Formula, Symmetry, Case, Functional, Remark, Length of the most stretched Ru–Al bond at 22% biaxial strain [Å], Length of the most stretched Ru–Al bond at 24% biaxial strain [Å]
RuAl, #221, "isotropic in-plane tensile strain, (111) orientation, out-of-plane lattice spacing optimized", r²SCAN, "run without spin, though a magnetic state lies lower at the highest stress; past the first instability in r2SCAN", 3.076, 3.122